Computed values

r²SCAN ΔSCF on r²SCAN+rVV10 geometries predicts that a Hf atom (bonded to 3 N and 5 C, and to O of the surface) of intact adsorbed HfCp(NMe2)3 on amorphous HfO2 surface at a coverage of 6.7 OH per nm² (coverage 0.84 × 10¹⁴ cm⁻²) (remark: not checked against measurements; one small patch, and a learned potential made the glass; at best metastable, as a reacted form is lower; a bond of the surface opens; less sure for a transition metal in a compound) has a Hf 4f7/2 binding energy shift with respect to Hf coordinated by 3 N and 5 C in gas-phase CpHf(NMe2)3 of 0.17 eV, an initial-state part of the Hf 4f7/2 shift (relative to Hf bonded to 3 N and 5 C in gaseous HfCp(NMe2)3) of 0.99 eV and a final-state (screening) part of the Hf 4f7/2 shift (relative to Hf bonded to 3 N and 5 C in gaseous HfCp(NMe2)3) of -0.82 eV.